Calculated properties

At the optB88-vdW level, Sb substituting for Te (site 2 of 6) in HfZrSeTe3 (space group P3m1) (1 in 18) (remark: doubtful: it includes the strain energy of another functional's geometry) shows a substitution energy of 1.46 eV.
At the LDA level, Ag at the Zn position (site 2 of 5) in trigonal MgZn5O6 (space group P3m1) (1 in 15) (remark: doubtful: it includes the strain energy of another functional's geometry) shows a substitution energy of 4.11 eV.
At the PET-OMAD-S (machine-learned potential) level, Sc at the Ti position in orthorhombic TiSi (titanium monosilicide) (space group Cmmm) (1 in 16) shows a substitution energy of 0.19 eV.
According to PBE, Pb at the Al position (site 3 of 3) in monoclinic GaAl3B2N6 (space group Cm) (1 in 9) (remark: doubtful: it includes the strain energy of another functional's geometry) has a substitution energy of 7.27 eV.
According to PBE+D3, Zn at the Cu position in trigonal Cu2AlGaO4 (space group P-3m1) (1 in 8) (remark: doubtful: it includes the strain energy of another functional's geometry) has a substitution energy of 0.31 eV.
According to PW91, Nb at the Ti position (site 2 of 2) in orthorhombic HfTi3O8 (space group Immm) (1 in 9) (remark: doubtful: it includes the strain energy of another functional's geometry) has a substitution energy of 1.61 eV.
At the PBE level, N at the C position in hexagonal TiC (titanium(IV) carbide) (space group P63/mmc) (1 in 16) (remark: doubtful) shows a substitution energy of -2.44 eV.
At the PET-MAD-S 1.6 (machine-learned potential) level, Sn substituting for Sb in Nb6BiSb (space group Pm-3) (1 in 4) shows a substitution energy of 0.49 eV.
According to PBE, S at the P position (site 3 of 4) in monoclinic TaNb2AsP2 (space group Cm) (1 in 12) has a substitution energy of -0.03 eV.
At the PBEsol level, Nb at the Ta position in trigonal TaSiC2 (space group P3m1) (1 in 9) shows a substitution energy of 0.11 eV.
According to PBE, Sc at the Zr position in trigonal CaZrO3 (calcium zirconium trioxide) (space group P3m1) (under +2% of biaxial strain in the (0001) plane (on the ordered crystal's own axes), 1 in 6) (remark: doubtful: it includes the strain energy of another functional's geometry) has a substitution energy of 2.13 eV.
According to PET-OMat-S (machine-learned potential), In at the Si position in β-trisilicon tetranitride (1 in 12) has a substitution energy of 5.39 eV.